Simulation summary

| Compound | Symmetry | Method | Elongation of the crystal's equilibrium form | Equilibrium crystal shape (ECS) flatness | Fraction of the Wulff shape covered by the predominant {hkl} family [%] | Weighted surface energy γ̄ (Wulff shape) [J/m²] | E_f of a 5 nm nanoparticle [eV atom⁻¹] | Particle sphericity from the Wulff construction |
|---|---|---|---|---|---|---|---|---|
| eta-Hf3N2 | R-3m | r²SCAN | 1.12 | 1 | 91 | 1.871 | -1.376 | 0.84 |